formula	space group	functional	remark	result
GaRh2	P6_3/mmc	DFT-r2SCAN	-	interband ε2 (3 eV) 10; interband ε2 (5 eV) 7.5
HgLi4As2	R-3m	DFT-HSE06	-	calculated least direct gap 1.73 eV; calculated band gap with spin-orbit coupling 0.94 eV; calculated least direct gap with spin-orbit coupling 1.65 eV
RbIn2NpBr6	R3	r²SCAN+U	-	calculated least direct gap 2.78 eV; calculated band gap with spin-orbit coupling 2.75 eV
GdAlCO	R-3m	DFT-r2SCAN	-	site moments (C) -0.04 μB
Al3GaSr	I4mm	DFT-r2SCAN	-	bulk modulus 59 GPa
BaSI	C2/m	r²SCAN+rVV10	-	hole mass (along a) 0.63 m_e; hole mass (along b) 1.4 m_e
CoNaKBr4	P2_1/m	r²SCAN+U+rVV10 shifted to the HSE06 gap	-	refractive index at long wavelengths 1.73; electronic permittivity 2.99; refractive index at 589 nm 1.76; birefringence at long wavelengths 0.014; birefringence at 589 nm 0.015; Abbe number 31
MoLi2Na2O4	P-1	r²SCAN+U	-	energy above hull 16 meV/atom; density 3.55 g/cm³
WYGe3	P6_3/mmc	DFT-r2SCAN	-	states at the Fermi level per eV per atom of its element (Y 4d) 0.18; states at the Fermi level per eV per atom of its element (W 5d) 0.56; states at the Fermi level per eV per atom of its element (Ge 4s) 0.014; states at the Fermi level per eV per atom of its element (Ge 4p) 0.11
Au4Ba3Sb4	Immm	r²SCAN+rVV10	-	electrons per atom (filled shells, Sb 5p) 4.0; band centre from the Fermi level (filled shells, Sb 5p) -2.83 eV
Mg2NiSi2	C2/m	DFT-r2SCAN	-	mean Bader charge (Mg) 1.61 e; mean Bader charge (Ni) -1.02 e; mean Bader charge (Si) -1.10 e
RhIrZnSn	F-43m	DFT-r2SCAN	elastically unstable	elastic constant (C11) 184 GPa; elastic constant (C12) 219 GPa; elastic constant (C44) 88.8 GPa
Pt10CaBa	Pmmm	DFT-r2SCAN	-	states at the Fermi level per eV per atom of its element (Ba 5d) 0.11; states at the Fermi level per eV per atom of its element (Ca 3d) 0.075; states at the Fermi level per eV per atom of its element (Pt 5d) 0.54
double perovskite IrLuSr2O6	-	DFT-r2SCAN	-	sizes of spin moments (with spin-orbit coupling, Ir) 0.74 μB; net spin moment (with spin-orbit coupling) 1.74 μB per formula unit
WMoRuRh	Pmmm	DFT-r2SCAN	-	field gradient Vzz (Ru) 1.11 ×10²¹ V/m²; field gradient's asymmetry (Ru) 0.70; quadrupole coupling size (Ru) 12.4 MHz; highest NQR line (Ru) 3.44 MHz; field gradient Vzz (Rh) 1.89 ×10²¹ V/m²; field gradient's asymmetry (Rh) 0.04
V2MgCl6	C2/m	r²SCAN+U+rVV10 shifted to the HSE06 gap	-	refractive index at 589 nm (at 30° from a) 1.79; refractive index at 589 nm (at 45° from c) 1.85; refractive index at 589 nm (nearly perpendicular to the ac plane) 1.86